When the (010) facet of Cd5S3SeTe (#44) (6.4 Å film) is calculated with r²SCAN+D3(BJ)-ATM (remark: doubtful: it includes the strain energy of another functional's geometry), the surface energy per unit area is 0.50 J m⁻².
When the (010) facet of Ag4AuPd (#12) (8.1 Å film) is calculated with PET-OMat-S (machine-learned potential), the surface energy per unit area is 0.93 J m⁻².